First-principles data

At the PBEsol on HSE06 geometries level, Cu on Si's site in 4H-SiC (P63mc) (4H polytype, charge -1, spin 1, on the hexagonal site of Si, about C3v symmetry, nucleus: Si with 4 C at 1.84 to 1.90 Å, 3.14 Å from the atom with the most spin, mean of 3 alike) (remark: not fully relaxed) shows an atomic spin population (Voronoi partitioning) of 0.005 electrons.

At the PBEsol on HSE06 geometries level, the complex formed by a vacancy on the O sublattice and Ti on the Hf site (VO–TiHf) in baddeleyite-type hafnium oxide (charge -1, spin 1/2, on the O site with 3 Hf at a mean 2.08 Å, about C1 symmetry, nucleus: Hf with 6 O at 2.03 to 2.28 Å, 3.79 Å from the atom with the most spin) shows an atomic spin population (Voronoi partitioning) of -0.043 electrons.

At the HSE level, a vacancy on the Si sublattice (VSi) in zincblende Si0.5Ge0.5 (an ordered alloy, charge -2, spin 1, about C3v symmetry, nucleus: Ge with 3 Si at 2.41 to 2.44 Å, with the most spin, mean of 3 alike) (remark: the ground state is unsure) shows an atomic spin population (Voronoi partitioning) of 0.302 electrons, an atomic s spin population ρs (PAW sphere) of 0.061 electrons, a l = 1 component of the spin population in the atom's PAW sphere of 0.124 electrons and a d-orbital spin population in the atom's PAW sphere of 0.001 electrons.

According to PBEsol on HSE06 geometries, interstitial Hf in diamond cubic Si (Fd-3m) (charge +1, spin 3/2, about Td symmetry, nucleus: Si with 4 Si at 2.32 to 2.35 Å, 4.84 Å from the atom with the most spin, mean of 4 alike) has an atomic spin population (Voronoi partitioning) of 0.020 electrons.

According to DD-PBE0 on HSE06 geometries, Ta in an interstitial position (Ta_{i}) in β-silicon nitride (No. 176) (charge 0, spin 1/2, about S6 symmetry, nucleus: Si with 4 N at 1.74 to 1.76 Å, 2.76 Å from the atom with the most spin, mean of 6 alike) has an atomic spin population (Voronoi partitioning) of 0.000 electrons.

At the DD-PBE0 on HSE06 geometries level, an oxygen–hafnium divacancy (VO–VHf) in ordered Hf0.5Zr0.5O2 (No. 7) (polar orthorhombic phase, Hf and Zr in alternate (001) planes, charge -3, spin 1/2, on the O site with 2 Hf and 1 Zr at a mean 2.11 Å, about C1 symmetry, nucleus: Zr with 6 O at 2.02 to 2.28 Å, with the most spin) shows an atomic spin population (Voronoi partitioning) of 0.391 electrons.

According to r²SCAN on HSE06 geometries, the complex formed by Cu in an interstitial position and N on the O site (Cu_{i}–N_{O}) in quartz (silica) (No. 154) (charge +2, spin 1, about C1 symmetry, nucleus: Si with 3 O at 1.57 to 1.64 Å and 1 N at 1.77 Å, 1.77 Å from the atom with the most spin, mean of 2 alike) has an atomic spin population (Voronoi partitioning) of -0.005 electrons.

At the PBEsol on HSE06 geometries level, the complex formed by a vacancy on the O sublattice and C on the Al site (VO–CAl) in α-alumina (charge 0, spin 1/2, about C1 symmetry, nucleus: Al with 5 O at 1.85 to 2.00 Å and 1 C at 2.23 Å, 2.23 Å from the atom with the most spin) (remark: this charge is never the stable one) shows an atomic spin population (Voronoi partitioning) of 0.044 electrons.

According to PBEsol on HSE06 geometries, B on Si's site in HfSiO4 (I41/amd) (charge 0, spin 1/2, about Cs symmetry, nucleus: Si with 4 O at 1.62 to 1.63 Å, 3.2 Å from the atom with the most spin) has an atomic spin population (Voronoi partitioning) of -0.001 electrons.

At the PBEsol on HSE06 geometries level, the complex formed by a vacancy on the N sublattice and B on the Si site (VN–BSi) in disilicon dinitride oxide (No. 36) (charge -1, spin 1/2, about C1 symmetry, nucleus: Si with 1 O at 1.68 Å, 2 N at 1.81 to 1.83 Å and 1 Si at 2.48 Å, 2.92 Å from the atom with the most spin) (remark: this charge is never the stable one) shows an atomic spin population (Voronoi partitioning) of 0.229 electrons.

According to PBEsol on HSE06 geometries, a divacancy (V2) (VGe–VGe) in diamond-cubic germanium (at the measured lattice, charge -2, spin 1, about C2h symmetry, nucleus: Ge with 4 Ge at 2.45 to 2.46 Å, 6.71 Å from the atom with the most spin, mean of 2 alike) (remark: the ground state is unsure; probably depends on the cell's size) has an atomic spin population (Voronoi partitioning) of 0.011 electrons.

At the PBEsol on HSE06 geometries level, N in an interstitial position (N_{i}) in bixbyite indium oxide (No. 206) (charge 0, spin 1/2, about C1 symmetry, nucleus: In with 5 O at 2.11 to 2.21 Å and 1 N at 2.40 Å, 2.4 Å from the atom with the most spin) shows an atomic spin population (Voronoi partitioning) of 0.033 electrons.

At the DD-PBE0 on HSE06 geometries level, a vacancy of O next to a vacancy of O in monoclinic ZrO2 (P21/c) (charge -1, spin 1/2, on the O site with 4 Zr at a mean 2.21 Å and the O site with 4 Zr at a mean 2.21 Å, about Ci symmetry, nucleus: Zr with 7 O at 2.05 to 2.28 Å, 4.07 Å from the atom with the most spin, mean of 2 alike) shows an atomic spin population (Voronoi partitioning) of 0.002 electrons.

At the r²SCAN on HSE06 geometries level, Cr on the Ga site (CrGa) in β-gallium oxide (No. 12) (charge +2, spin 1/2, on the Ga site with 4 O at a mean 1.84 Å, about Cs symmetry, nucleus: O with 1 Cr at 1.69 Å and 1 Ga at 2.14 Å, 1.69 Å from the atom with the most spin) shows an atomic spin population (Voronoi partitioning) of -0.008 electrons.